Simulation summary

Formula & Space group & Functional & Branch-point energy relative to the valence band maximum [eV] \\
\hline
tetragonal Cd3Zn13O2S14 & No. 115 & an estimate of the branch point (r2SCAN) & 1.50 \\